Computed values

LDA run on In2GaAlAsN3 in Pm finished: ΔH_mix relative to In2GaAlN4 (Pm) and In2GaAlAs4 (Pm) = 90.17 meV atom⁻¹